First-principles data

## RbLi2ScSb2 (rubidium lithium scandium antimonide) [P-3m1, trigonal]
rSCAN results
calculated lowest direct bandgap: 0.732 eV

## AlBiCl6 (aluminum bismuth chloride) [P312, trigonal]
vdW-DF results
remark: without LO-TO splitting
top zone-centre optical mode: 331 cm^-1

## BaNi2Sn2O7 (barium nickel tin oxide) [I4/mmm, tetragonal]
HISS results
remark: not the ground state
calculated band-gap energy: 3.7 eV

## RaPtBr6 (radium platinum bromide) [R-3m, rhombohedral]
DFT-PBEsol results
remark: doubtful
electron band mass: 0.34 m_0

## Mo3SSe4Te [Cm, monoclinic]
r2SCAN+rVV10 results
heat of formation: -0.6 eV per atom

## cuprite (Cu2O), uniaxial strain ∥ [111]: +2.25%
DFT-PBEsol results
lowest zone-centre optic mode frequency (negative when imaginary): 66.35 cm^-1

## intermetallic Sm2ZnAl [P4/mmm, tetragonal]
DFT (LDA) results
magnetization M: 3.0 Bohr magnetons per atom

## CdSSeSn [P-6m2, hexagonal]
DFT-PBEsol results
remark: without LO-TO splitting
top zone-centre optical mode: 220 cm^-1